Computed values

DFT (r2SCAN) run on lead impurity at the CSL Σ9 (221)[1-10] symmetric tilt boundary in fcc copper, replacing copper 0.5 Å from the grain-boundary plane, one solute atom for every 0.77 nm² (remark: this method missed its lab check) finished: E_seg relative to a substitutional site in bulk Cu (negative if bound) = -0.36 eV
RPBE run on silver at the coincidence-lattice interface between the (001) faces of Cu and TiN, areal solute density 1/0.83 nm⁻², commensurate 13:9 surface cells, θ = 33.7°, ε(TiN) = 1.5%, 1.5% (remark: not checked against measurements; an idealized interface, with no sites tried inside the TiN) finished: min E_seg vs. substitutional solute in bulk Cu (E_seg < 0: segregation favored) = -0.54 eV
DFT (r2SCAN) run on Ru at the coincidence heterointerface formed by Ta-terminated trigonal Ta2N(0001) and Cu(111), areal solute density 1/0.72 nm⁻², commensurate 13:9 surface cells, θ = 13.9°, ε(Ta2N) = -1.2%, -1.2% (remark: not checked against measurements; an idealized interface, with no sites tried inside the Ta2N) finished: min E_seg vs. substitutional solute in bulk Cu (E_seg < 0: segregation favored) = -0.78 eV
RPBE run on Pd at the coincidence interface of Cu(111) with β-Si3N4(0001), one solute atom per 0.50 nm², matched at 9:1 surface cells, rotated by 0°, Si3N4 strained by -0.3% and -0.3% (remark: not checked against measurements; an idealized interface, with no sites tried inside the Si3N4) finished: min E_seg vs. substitutional solute in bulk Cu (E_seg < 0: segregation favored) = -0.14 eV
DFT (r2SCAN) run on tantalum at the coincidence-lattice interface between the (111) face of Cu and the (0001) face of Ru, substituting on the most open Cu site, one solute atom per 0.72 nm², matched at 13:12 surface cells, rotated by 16.1°, Ru strained by -2.7% and -2.7% (remark: not checked against measurements; an idealized interface, with no sites tried inside the Ru) finished: E_seg relative to a substitutional site in bulk Cu (negative if bound) = -1.24 eV
RPBE run on interfacial Ru in the Cu(111)/bcc-Ta(110) coincidence-lattice supercell, Γ = 1/0.78 atoms/nm², 14:10 interface supercell, twisted by 10.2°, Ta lattice strained 3.1% and -2.7% (remark: not checked against measurements; an idealized interface, with no sites tried inside the Ta) finished: min E_seg vs. substitutional solute in bulk Cu (E_seg < 0: segregation favored) = -1.18 eV
RPBE run on interfacial Ti in the Cu(111)/Ta-TaN(0001) coincidence interface (Ta-terminated TaN, WC structure type), areal solute density 1/0.66 nm⁻², commensurate 4:3 surface cells, θ = 30°, ε(TaN) = -0.6%, -0.6% (remark: not checked against measurements; an idealized interface, with no sites tried inside the TaN) finished: min E_seg vs. substitutional solute in bulk Cu (E_seg < 0: segregation favored) = -0.36 eV